Calculated properties

Within rev-vdW-DF2, the MoSi2(10-11) surface reaction SiF2N(CH3)2* → SiFN(CH3)2* + F* (hexagonal crystal structure, Si-terminated slab) (remark: not checked against measurements) is found to have an energy of reaction with all species adsorbed separately of 0.07 eV.
Within rev-vdW-DF2, CHCHCCHCH* → CHCHCCH* + CH* on Co/Si-terminated CoSi2(110) (remark: not checked against measurements) is found to have an energy of reaction with all species adsorbed separately of 0.84 eV.